DFT results

[LAK on r2SCAN geometries] a-InGaZnO4 obtained at a quenching rate of 270 K ps⁻¹, Ga atom (bonded to 4 O; 3.24 Å from the defect) at an O vacancy (charge 0; the missing O was bonded to 2 In and 1 Zn; nearest metals Zn at 1.7 Å, In at 1.8 Å, In at 2.3 Å, Ga at 3.2 Å and Ga at 3.2 Å) (remark: such values missed their lab check; a learned potential made the glass): C_Q(⁷¹Ga) = 21.6 MHz
[HSE06 on r2SCAN geometries] amorphous In-Ga mixed oxide with a molar In-to-Ga ratio of 3:1, Ga atom (bonded to 5 O; 2.91 Å from the defect) at interstitial H (charge +1; as a hydroxyl; nearest metals In at 2.6 Å, In at 2.7 Å, In at 2.8 Å, Ga at 2.9 Å and In at 3.5 Å) (remark: such values missed their lab check; a learned potential made the glass): C_Q(⁷¹Ga) = -18.0 MHz
[HSE06 on r2SCAN geometries] amorphous Ga2O3, Ga atom (bonded to 4 O; 2.36 Å from the defect) at interstitial H (charge -1; as a hydroxyl; nearest metals Ga at 2.4 Å, Ga at 2.4 Å, Ga at 2.8 Å, Ga at 3.0 Å and Ga at 3.3 Å) (remark: such values missed their lab check; a learned potential made the glass; metals trap two of the electrons, and in HSE06 such forms are almost never as stable as charge +1; includes a lasting rearrangement of the glass): C_Q(⁷¹Ga) = -15.3 MHz
[HSE06 on r2SCAN geometries] amorphous In-Ga oxide (In:Ga = 1:2), Ga atom (bonded to 4 O; 3.17 Å from the defect) at an O vacancy holding one H (charge +1; as H on metal; the missing O was bonded to 1 In and 3 Ga; nearest metals Ga at 2.1 Å, Ga at 2.1 Å, In at 2.2 Å, Ga at 2.4 Å and Ga at 3.2 Å) (remark: such values missed their lab check; a learned potential made the glass): C_Q(⁷¹Ga) = 17.3 MHz
[r²SCAN] amorphous In-Ga-Zn oxide (In:Ga:Zn = 1:3:2), Ga atom (bonded to 4 O and 1 H; to 4 O without the defect; 1.80 Å from the defect) at interstitial H (charge -1; as H on metal; nearest metals Zn at 1.6 Å, Ga at 1.8 Å, Zn at 2.8 Å, Zn at 2.9 Å and Ga at 2.9 Å) (remark: such values missed their lab check; a learned potential made the glass; usually not the lowest form at this charge): C_Q(⁷¹Ga) = -13.6 MHz, asymmetry parameter η of the electric field gradient tensor = 0.30
[HSE06 on r2SCAN geometries] amorphous InGaZnO_x (In/Ga/Zn molar ratio 2/1/1), Ga atom (bonded to 5 O; to 4 O without the defect; 3.85 Å from the defect) at interstitial H (charge +1; as a hydroxyl; nearest metals Ga at 2.3 Å, In at 2.4 Å, Ga at 2.5 Å, Ga at 2.8 Å and In at 3.0 Å) (remark: such values missed their lab check; a learned potential made the glass): C_Q(⁷¹Ga) = -29.4 MHz
[LAK on r2SCAN geometries] amorphous InGaZnO_x (In/Ga/Zn molar ratio 1/1/4), Ga atom (bonded to 4 O at 1.79 to 1.91 Å), defect-free, melt-quenched sample 2 (remark: such values missed their lab check; a learned potential made the glass): C_Q(⁷¹Ga) = -18.0 MHz
[LAK on r2SCAN geometries] amorphous In-Ga oxide (In:Ga = 1:1), Ga atom (bonded to 4 O; 3.50 Å from the defect) at an O vacancy holding two H (charge +2; as one H on metal and a hydroxyl; the missing O was bonded to 2 In and 1 Ga; nearest metals Ga at 1.9 Å, In at 2.3 Å, In at 2.3 Å, Ga at 3.6 Å and In at 3.7 Å) (remark: such values missed their lab check; a learned potential made the glass): C_Q(⁷¹Ga) = -19.0 MHz
[HSE06 on r2SCAN geometries] amorphous InGaZnO_x (In/Ga/Zn molar ratio 5/1/3), Ga atom (bonded to 4 O; 3.13 Å from the defect) at an O vacancy (charge +2; the missing O was bonded to 2 In and 2 Zn; nearest metals Zn at 2.3 Å, In at 2.6 Å, Zn at 2.8 Å, In at 2.8 Å and Ga at 3.1 Å) (remark: such values missed their lab check; a learned potential made the glass; includes a lasting rearrangement of the glass): C_Q(⁷¹Ga) = 10.7 MHz
[r²SCAN] amorphous InGaZnO_x (In/Ga/Zn molar ratio 5/1/6), Ga atom (bonded to 4 O; 2.57 Å from the defect) at interstitial H (charge +1; as a hydroxyl; nearest metals Zn at 2.5 Å, In at 2.5 Å, Ga at 2.6 Å, Zn at 2.7 Å and Zn at 3.0 Å) (remark: such values missed their lab check; a learned potential made the glass; includes a lasting rearrangement of the glass): C_Q(⁷¹Ga) = -19.8 MHz, asymmetry parameter η of the electric field gradient tensor = 0.57
[HSE06 on r2SCAN geometries] amorphous InGaZnO_x (In/Ga/Zn molar ratio 1/2/1), Ga atom (bonded to 4 O at 1.84 to 1.88 Å), defect-free, melt-quenched sample 1 (remark: such values missed their lab check; a learned potential made the glass): C_Q(⁷¹Ga) = 13.3 MHz
[LAK on r2SCAN geometries] amorphous In-Ga mixed oxide with a molar In-to-Ga ratio of 1:5, Ga atom (neighbours O at 1.86, 1.89, 1.98 and 2.03 Å; H at 1.69 Å; nearest metal Ga at 2.96 Å; 1.69 Å from the defect) at an O vacancy holding one H (charge +1; as H on metal; the missing O was bonded to 1 In and 3 Ga; nearest metals Ga at 2.0 Å, In at 2.3 Å, Ga at 2.4 Å, Ga at 2.9 Å and In at 3.6 Å) (remark: such values missed their lab check; a learned potential made the glass): C_Q(⁷¹Ga) = -9.5 MHz, asymmetry parameter η of the electric field gradient tensor = 0.42
[r2SCAN with semicore states] amorphous InGaZnO_x (In/Ga/Zn molar ratio 1/4/1), Ga atom (bonded to 5 O at 1.89 to 2.04 Å), defect-free, melt-quenched sample 2 (remark: such values missed their lab check; a learned potential made the glass): C_Q(⁷¹Ga) = -11.0 MHz